Calculated properties

formula	symmetry	theory	net magnetic moment [μB per atom]
thortveitite-type dicalcium diarsenate	C2/m, No. 12	r²SCAN	0.00
orthorhombic Au₂Ca₃La	Pmc2₁, No. 26	r²SCAN	0.00
monoclinic In₅S₆Tl	P2₁/m, No. 11	r²SCAN	0.00
orthorhombic GeNZr₃	Cmcm, No. 63	r²SCAN	0.00
C₂Ti₃ MXene	P6₃/mmc, No. 194	r²SCAN	0.00